gas-phase reaction [BH2(NH2)]2 → 2 BH2(NH2)
functional: a collision-limit estimate on PBE0-D3(BJ)
remark: not checked against measurements
log10(k∞,max/s⁻¹) at 200 °C: 10.3
log10(k∞,max/s⁻¹) at 300 °C: 11.8
log10(k∞,max/s⁻¹) at 400 °C: 12.9

Mg + Ta system (two neutral atoms in free space), collision: head-on, energy: CM frame, electronic state: lowest found
functional: scalar-relativistic Hartree-Fock
remark: not checked against measurements
classical turning point at 300 eV: 0.761 Å
classical turning point at 1000 eV: 0.538 Å
classical turning point at 3000 eV: 0.3712 Å

wurtzite GaN (P6_3mc), substitutional Re impurity at the Ga site, spin state with total moment 1 μB for defect charge +1 and 0 μB for defect charge 0
functional: DD-r2SCAN
remark: such barriers missed their lab check, and real ones can be far lower
E_b,n (classical, CC diagram, q = +1 before capture): 0.00 eV
Marcus barrier for conduction-band electron capture by the +1 charge state: 0.00 eV

gaseous NiH(dmap)⁺, doublet, cation of: (1-dimethylamino-2-propoxo)hydridonickel
functional: ωB97X-D3(BJ)
distance from the nickel centre to a ligand hydrogen atom: 1.464 Å
distance between Ni and O: 1.740 Å
distance between Ni and N: 1.871 Å
angle between the Ni–H and Ni–N bonds: 89 degrees
angle between the Ni–H and Ni–O bonds: 158 degrees
angle between the Ni–N and Ni–O bonds: 92 degrees

AB-type thermal ALD of CoAl (A = CoCp(CO)2, B = Al(C2H5)3) on mixed Al/Co-terminated CoAl(110), doses: 10 Pa for 2 s then 100 Pa for 10 s, with 5 s purges
functional: a mean-field microkinetic model on rev-vdW-DF2 (worse than guessing on published processes)
remark: this model missed its lab check; the model has no sink for the precursor's carbon, so any that stays limits growth; no growth of CoAl, with solid C favoured; that may be false, as this functional puts deposition too far uphill
net growth per cycle of aluminum at a deposition temperature of 100 °C: 0.00 atoms/nm²
net growth per cycle of cobalt at a deposition temperature of 100 °C: 0.00 atoms/nm²
net growth per cycle of aluminum at a deposition temperature of 200 °C: 0.00 atoms/nm²
net growth per cycle of cobalt at a deposition temperature of 200 °C: 0.00 atoms/nm²
net growth per cycle of aluminum at a deposition temperature of 300 °C: 0.00 atoms/nm²
net growth per cycle of cobalt at a deposition temperature of 300 °C: 0.00 atoms/nm²

aqueous Si-Ge scission with HF2⁻ as the etching species (Si(GeH3)2(OH)-GeH3 cluster for SiGe), microsolvated by 3 extra waters, 1 mol/L etchant, associative route
functional: ωB97M-V/C-PCM//B3LYP-D4
remark: this method missed its lab check; in ωB97M-V/SMD it lies below a neighboring minimum, so is no barrier from that side
free energy of the third activated complex (H transfer) relative to the sum of the individual reactant free energies at 25 °C: 57.6 kJ/mol

Lu1 Zn2 (Imma), r2SCAN-relaxed structure, a < b < c
functional: HSE06 hybrid DFT
Sharvin conductance per unit area through the (111) plane: 0.553 ×10¹⁵ S/m²

surface reaction HCO(ads) → CH(ads) + O(ads) on the Mo/N-terminated (001) plane of β-Mo2N
functional: harmonic transition-state theory on optB88-vdW//rev-vdW-DF2
remark: the same calculation in rev-vdW-DF2 missed its lab check on barriers
log10 of the forward rate constant in s⁻¹ at 200 °C: 0.8
log10 of the forward rate constant in s⁻¹ at 300 °C: 3.0
log10 of the forward rate constant in s⁻¹ at 400 °C: 4.6
log10 of the backward rate constant in site⁻¹ s⁻¹ at 300 °C and unit coverages: -6.2